[mBJ] LiPF6 in R-3, no. 148: effective mass of electrons = 1.57 m0
[GFN1-xTB (tight binding)] HfTi3O8 in C222, no. 21, +1.2% strain applied along the [010] axis (remark: doubtful): effective mass of electrons = 1.20 m0
[optB88-vdW] AsBiSe2Te in R3m, no. 160: effective mass of electrons = 0.34 m0
[DFT-PBE] KYTi2O6 in P4/mmm, no. 123, cell parameters taken from KYSn2O6 (remark: doubtful): effective mass of electrons = 0.67 m0
[DFT (r2SCAN)] InAl2P3 in P3m1, no. 156, (0001)-plane biaxial strain: -3.6%: effective mass of electrons = 0.33 m0
[DFT-PBEsol] BaSrZr2O6 in Amm2, no. 38: effective mass of electrons = 0.53 m0
[GFN1-xTB (tight binding)] PbSi5C6 in P3m1, no. 156: effective mass of electrons = 0.73 m0
[DFT-PBEsol] GeSi6C7 in R3m, no. 160: effective mass of electrons = 0.42 m0
[DFT (r2SCAN)] wurtzite CdSe: effective mass of electrons = 0.10 m0; vs experiment: electron mass = 0.13 m_e (at Γ)
[r2SCAN+D3(BJ)] Al2Ge4O11 in P-1, no. 2: effective mass of electrons = 0.44 m0
[PW91] Li2Si2O5 in Ccc2, no. 37: effective mass of electrons = 0.56 m0
[vdW-DF] W3MoSe8 in Pmm2, no. 25, (010)-plane biaxial strain: +0.75% (remark: doubtful): effective mass of electrons = 0.77 m0
[GLLB-SC] Mg3CdS4 in P-43m, no. 215, (111)-plane biaxial strain: -1.5%: effective mass of electrons = 0.28 m0
[DFT-PBE] Hf2ZrSn3N8 in P1, no. 1: effective mass of electrons = 0.28 m0
[DFT-PBE] ScCdInO4 in R3m, no. 160, -3% (11-20) biaxial strain, out-of-plane dimension fixed: effective mass of electrons = 0.29 m0
[DFT (LDA)] GaAl3B4N8 in Pmm2, no. 25: effective mass of electrons = 0.73 m0
[DFT-PBE] In3GaO6 in R3: effective mass of electrons = 0.16 m0
[LAK] ScInAl2N4 in I-4, no. 82: effective mass of electrons = 0.32 m0
[mBJ] NaPS3 in C2/m, no. 12: effective mass of electrons = 2.09 m0
[PBE+D4] Al2SeS in P-6m2, no. 187: effective mass of electrons = 0.81 m0
[vdW-DF-cx] Ga2AlBN4 in Cm, no. 8, at a pressure of 6 GPa: effective mass of electrons = 0.29 m0
[WC] ScInO3 in R3c, no. 161, cell parameters taken from ScBiO3: effective mass of electrons = 0.36 m0
[rev-vdW-DF2] AsI3 in R-3, no. 148: effective mass of electrons = 0.46 m0
[GLLB-SC] TaNbO5 in Pm, no. 6, -1.5% strain applied along the [100] axis (remark: doubtful): effective mass of electrons = 0.72 m0